First-principles data

At the DFT-HSE06 level, Al-site W in 2H-AlN (charge-state-specific ground-state geometry) (remark: not checked against measurements) shows a lowest principal value of the elastic dipole tensor for q = +1, EF = E_VBM (positive = expansive) of 6.7 eV, an intermediate principal value of the elastic dipole tensor (positive = expansive) for charge state +1, Fermi level at the VBM of 6.7 eV and a largest elastic dipole eigenvalue at charge +1, Fermi energy at the valence-band maximum (positive if the lattice expands) of 7.4 eV. At the r2SCAN-D4//ωB97X-D3(BJ) level, the gas-phase dissociation CuFCl → CuF + Cl (remark: not checked against measurements; an electronic state is unsure) shows a BDE at 0 K of 3.39 eV. According to vdW-DF2, PH3 on the 0.5 ML threefold-O (2×1) precovered W(110) surface (molecular adsorbate, areal density 0.88 nm⁻²) (remark: not checked against measurements; at best metastable, as a reacted form is lower in r2SCAN+rVV10) has an adsorption energy (negative if bound) of -0.70 eV. At the DFT-PBEsol level, a step kink (step edge ∥ [1-11]) on the (110) surface of Mo [Im-3m] (calculated on vicinal (15 10 -3) with 8.7 Å wide terraces and a kink–kink distance of 9.9 Å, no reconstruction) shows a decrease in kink formation energy upon structural relaxation of 87 meV and a broken-bond count per kink (kinked minus straight step, neighbour cut-off 3.25 Å) of 0.67. According to r2SCAN-D4//PBE0-D3(BJ), the gas-phase reaction Ir(hfac)(C2H4)2 → Ir(hfac)(C2H4) + C2H4 (hfac: hexafluoroacetylacetonato) (remark: not checked against measurements) has a bond dissociation enthalpy at 298 K of 239.5 kJ mol⁻¹. At the DFT-r2SCAN level, an In atom (bonded to 5 O; 3.92 Å from the defect) at an O vacancy (charge 0; the missing O was bonded to 1 In and 2 Ga; nearest metals Ga at 1.7 Å, In at 2.0 Å, Ga at 2.1 Å, Ga at 3.0 Å and Zn at 3.3 Å) in amorphous InGaZnO4 generated with a cooling rate of 270 K/ps (remark: such values missed their lab check, which had only other elements; a learned potential made the glass; the sign means little, as η is near 1) shows a C_Q (e²qQ/h) of ¹¹⁵In of -101 MHz and an EFG asymmetry parameter η of 0.94. According to RPBE//r2SCAN+rVV10, the reaction Si-H* + AlMe3 → Si-AlMe2* + CH4 (ligand exchange on a hydrogen-ended surface) on Si(100) (2×1) surface with two H per dimer, one on each dimer atom (cell cross-section 1.18 nm² parallel to the surface) (remark: not checked against measurements) has a transition-state energy relative to the adsorbed state of 0.99 eV, a transition state energy with respect to the isolated reactants of 1.22 eV, a ΔE‡_rev (adsorbed products) of 1.44 eV and an overall energy barrier including desorption (largest rise from any state to a later one) of 1.22 eV. At the RPBE//rev-vdW-DF2 level, Ru(C2H4)(ads) → Ru(ads) + C2H4(ads) on Ru(10-15) (remark: this method puts whole depositions too far uphill) shows a reaction energy E_rxn, non-interacting separate adsorbates of -0.06 eV. According to r2SCAN+rVV10, MoCl5/Ir(111), clean surface (molecular adsorbate, areal density 0.98 nm⁻²) has a Bader net charge on the adsorbed molecule or its fragments of -0.53 e, a Φ(with adsorbate) − Φ(without adsorbate) of 0.30 eV and an adsorbate magnetic moment, Hirshfeld spin analysis, magnitude of 1.10 Bohr magnetons. According to ωB97M-V//ωB97X-D3(BJ), gaseous AsFBr (name: bromofluoroarsenic) (remark: a ground state's spin is unsure) has a negative-ion energy change on relaxing from the neutral's geometry of -0.20 eV. At the r2SCAN+rVV10 level, a wurtzite-structured Al0.67Sc0.33N(0001) thin film with titanium-terminated TiB2(0001) top and bottom electrodes shorted together (8 cation planes thick, ordered alloy with zigzag chains of the rarer cation, AlB2-type TiB2 strained to fit the film, abrupt single-domain model, planes counted from the interface that the polarization points away from) (remark: not checked against measurements; the electrode is strained by up to 6.8%) shows a DOS at the Fermi level in cation layer 7 of 0.024 per eV per cation and a DOS at the Fermi level in cation layer 8 of 0.12 per eV per cation. At the DFT-HSE06 level, interstitial H near the interface of HfO2/SiO2 on Si0.75Ge0.25(001) strained to Si (1.6 Å into the amorphous SiO2 from interface 1, the upper (001) face of Si0.75Ge0.25 against SiO2, bonded to 1 O at charge +1, bonded to 1 Si at charge -1) (remark: one site in one model) shows a total spin moment in charge state 0 of 1 Bohr magnetons, a partial charge of the hydrogen atom from intrinsic atomic orbitals, charge state 0 of 0.01 e and a largest Hirshfeld atomic magnetic moment, on H, in charge state 0 of 0.74 Bohr magnetons.